- In3Ga2AlN6 (space group Cm), -0.5% uniaxial strain along [001]: DFT (PBE) longest distance from N to its first shell of neighbours 2.236 Å
- Ti4V3N7 (space group C2/m), +2% uniaxial strain along [100]: r2SCAN meta-GGA longest distance from N to its first shell of neighbours 2.191 Å, mean transverse strain -0.544 %